Simulation summary

crystal & method & remark & vacancy–solute binding energy [eV] & attempt frequency ν$_0$ [THz] \\
\hline
Sb in Cu at 385 °C and −1.5 GPa & PBEsol & positive pressure is hydrostatic tension & 0.483 & 3.22 \\